Simulation summary

| formula | case | functional | remark | result |
|---|---|---|---|---|
| reaction Ru(chd)(CO)3* → Ru(CO)3* + chd* on Ru(0001) precovered with 1.3 chd per nm² | 1.59 nm² cell, chd: 1,3-cyclohexadiene | rev-vdW-DF2 | this method missed its lab check on clean surfaces' barriers; the search may have missed a lower arrangement of the layer | intrinsic activation energy of the surface step, from the adsorbed reactant 1.28 eV; Ea,app (from the gas-phase reactant) -2.41 eV |
| bond scission of adsorbed (CH3)3CNH that gives (CH3)3CN* and H* on molybdenum (111) | - | optB88-vdW//rev-vdW-DF2 | the same calculation in rev-vdW-DF2 missed its lab check | intrinsic activation energy of the surface step, from the adsorbed reactant 1.00 eV |
| reaction CuO(cod)* → Cu(cod)* + O* on Cu(111) | cod: 1,5-cyclooctadiene | rev-vdW-DF2 | this method missed its lab check; the saddle has no imaginary mode on a rigid slab; the top lies below the separated reactants or products | intrinsic activation energy of the surface step, from the adsorbed reactant 0.06 eV |
| CHNH* → CH* + NH* step on the Si-terminated ZrSi2(021) slab (bulk axes ordered c < a < b) | - | rev-vdW-DF2 | this method missed its lab check | intrinsic activation energy of the surface step, from the adsorbed reactant 0.77 eV |
| decomposition of adsorbed SiCl3F to adsorbed SiCl2F and adsorbed Cl on the silicon-terminated (10-11) face of hexagonal MoSi2 | - | RPBE//rev-vdW-DF2 | the reactant is unbound in this method, so this means little | intrinsic activation energy of the surface step, from the adsorbed reactant 1.01 eV |
| the reaction Ir(EtCp)(cod)* → Ir(cod)* + (EtCp)* on Ir(111) | cod: 1,5-cyclooctadiene | rev-vdW-DF2 | this method missed its lab check; the saddle is mainly another motion than the bond's breaking | intrinsic activation energy of the surface step, from the adsorbed reactant 0.93 eV; Ea,app (from the gas-phase reactant) -0.40 eV |
| decomposition of adsorbed CNC(CH3)NC to adsorbed CH3CNC and adsorbed CN on the Rh(111) surface | - | rev-vdW-DF2 | this method missed its lab check | intrinsic activation energy of the surface step, from the adsorbed reactant 1.92 eV |
| formation of CH3* and C* from CH3C* on the Si-terminated (021) facet of TiSi2 in the C49 structure (axis convention a < c < b) | - | r2SCAN+rVV10//rev-vdW-DF2 | the same calculation in rev-vdW-DF2 missed its lab check | intrinsic activation energy of the surface step, from the adsorbed reactant 1.51 eV |
| bond scission of adsorbed CH3N(CH)CH3 that gives CH3N(C)CH3* and H* on tungsten (110) | - | RPBE//rev-vdW-DF2 | - | intrinsic activation energy of the surface step, from the adsorbed reactant 0.36 eV |
| adsorbed-state conversion of Ti(NH3)Br2 into Ti(HBr)(NH2)Br on (100)-oriented TiN with nitrogen/titanium surface termination | - | rev-vdW-DF2 | this method missed its lab check | intrinsic activation energy of the surface step, from the adsorbed reactant 1.68 eV |
| bond scission of adsorbed CH3C(O)CHC(CH2)O that gives CH2C(O)CHC(CH2)O* and H* on cobalt (0001) | - | rev-vdW-DF2 | this method missed its lab check | intrinsic activation energy of the surface step, from the adsorbed reactant 0.78 eV |
| reaction Al(CH3CH(CH2)CH3)(N(CH3)2)* → Al(CH3CH(CH2)CH3)* + N(CH3)2* on Al-terminated Al3Ta(110) | - | rev-vdW-DF2 | this method missed its lab check | intrinsic activation energy of the surface step, from the adsorbed reactant 0.98 eV |
| the reaction Mo(HCl)NCl3* → MoNCl3* + HCl* on Mo/N-terminated β-Mo2N(001) | - | RPBE//rev-vdW-DF2 | only an estimate, as no saddle converged | intrinsic activation energy of the surface step, from the adsorbed reactant 0.02 eV |
| dissociation of adsorbed SiBr3Cl into SiBr3* and Cl* on Si-terminated t-WSi2(112) (tetragonal) | - | RPBE//rev-vdW-DF2 | the reactant is unbound in this method, so this means little | intrinsic activation energy of the surface step, from the adsorbed reactant 0.72 eV |
| the reaction Co(CH2CHCH2)(CO)* → Co(CO)* + CH2CHCH2* on Co/Si-terminated CoSi2(110) | - | rev-vdW-DF2 | this method missed its lab check; a much lower path may exist | intrinsic activation energy of the surface step, from the adsorbed reactant 1.33 eV |
| CH3CH2CH2(a) → CH3CHCH2(a) + H(a) on the Si-terminated (10-12) face of TaSi2 | - | optB88-vdW//rev-vdW-DF2 | the same calculation in rev-vdW-DF2 missed its lab check | intrinsic activation energy of the surface step, from the adsorbed reactant 1.14 eV |
| Ru–ring bond cleavage on Al-terminated RuAl(100) (Ru(cyclo[CH2CHCHCHCHCH])* → Ru* + cyclo[CH2CHCHCHCHCH]*) | - | rev-vdW-DF2 | this method missed its lab check; DFT didn't follow the whole path | intrinsic activation energy of the surface step, from the adsorbed reactant 2.27 eV |
| SiHCl(ads) → SiH(ads) + Cl(ads) on Si-terminated RhSi(011) (MnP type, axes b < a < c) | - | RPBE//rev-vdW-DF2 | - | intrinsic activation energy of the surface step, from the adsorbed reactant 0.35 eV |
| formation of Al(CH3CH(CH2)CH3)* and I* from Al(CH3CH(CH2)CH3)I* on the Al-terminated (110) facet of Al3Ti | - | r2SCAN+rVV10//rev-vdW-DF2 | the same calculation in rev-vdW-DF2 missed its lab check; the top lies below the separated reactants or products | intrinsic activation energy of the surface step, from the adsorbed reactant 0.10 eV |
| SiH2Cl2(ad) → SiHCl2(ad) + H(ad) on Co/Si-terminated CoSi(100) precovered with 20.5 × 10¹⁴ Co atoms/cm² | slab cell with a surface area of 1.17 nm² | RPBE//rev-vdW-DF2 | it may split as it lands; the saddle is mainly another motion than the bond's breaking; further bonds break past the saddle; the reactant is unbound in this method, so this means little | intrinsic activation energy of the surface step, from the adsorbed reactant 0.05 eV |
| the reaction NiCp2* → Ni(cyclo[CCHCHCHCH])(Cp)* + H* on Ni/Si-terminated NiSi(111) precovered with 1.3 (Cp) per nm² | 1.54 nm² cell | rev-vdW-DF2 | this method missed its lab check on clean surfaces' barriers | intrinsic activation energy of the surface step, from the adsorbed reactant 0.84 eV; change in apparent activation energy relative to the clean surface, both measured from the gas phase 0.24 eV |
| elementary step CHOH* → COH* + H* on the Si-terminated (011) surface of IrSi (axes b < a < c) | - | RPBE//rev-vdW-DF2 | - | intrinsic activation energy of the surface step, from the adsorbed reactant 1.13 eV |
| reaction Al(iPr-amd)Cl* → AlCl* + iPr-amd* on Al-terminated θ-CuAl2(001) | iPr-amd: N,N'-diisopropylacetamidinate | rev-vdW-DF2 | this method missed its lab check | intrinsic activation energy of the surface step, from the adsorbed reactant 0.83 eV |
| the reaction CH3N* → CH2N* + H* on Si-terminated Mo5Si3(110) | - | r2SCAN+rVV10//rev-vdW-DF2 | the same calculation in rev-vdW-DF2 missed its lab check | intrinsic activation energy of the surface step, from the adsorbed reactant 1.09 eV |
| the reaction Ru(CH3C(O)CC(CH3)O)(acac)* → Ru(acac)* + CH3C(O)CC(CH3)O* on Ru/Si-terminated CsCl-type RuSi(110) | acac: acetylacetonate | rev-vdW-DF2 | this method missed its lab check; the saddle has no imaginary mode on a rigid slab | intrinsic activation energy of the surface step, from the adsorbed reactant 1.06 eV |
| the reaction Al(N(CH3)2)(acac)* → Al(N(CH3)2)* + acac* on Al/Rh-terminated RhAl(110) | acac: acetylacetonate | RPBE//rev-vdW-DF2 | DFT didn't follow the whole path | intrinsic activation energy of the surface step, from the adsorbed reactant 1.52 eV |
| cyclo[CH(SiI2)CHCHCHCH]* → Cp(ads) + SiI2* on the Si-terminated (111) surface of NiSi2 | - | rev-vdW-DF2 | this method missed its lab check; a reactant or product has no intact minimum | intrinsic activation energy of the surface step, from the adsorbed reactant 1.30 eV |